Simulation summary

SCAN run on Nb2Ti2ZrHfN6 (C2, #5) (remark: doubtful: it includes the strain energy of another functional's geometry) finished: formation energy = -1.7 eV/atom
PET-MAD-S 1.6 (machine-learned potential) run on ordered Zr0.5Ti0.5Se2 (P2/m, #10), 2D slab, 1 layer (remark: doubtful: it includes the strain energy of another functional's geometry) finished: formation energy = -1.4 eV/atom